Simulation summary

At the PET-OMat-S+D3(BJ) (machine-learned potential) level, Mg2AsCl in R3m, No. 160 (remark: without LO-TO splitting) shows a highest zone-center phonon of 331 cm⁻¹. According to r2SCAN+D3(BJ), strontium titanium trioxide (SrTiO3) in P63/mmc, No. 194 ((0001) in-plane biaxial strain of +3.6%) has a hole mass (harmonic mean over directions) of 1.553 m_e, an energy relative to the unstrained cell of 30.83 meV/atom and a mean in-plane stress, positive in tension of 10.71 GPa.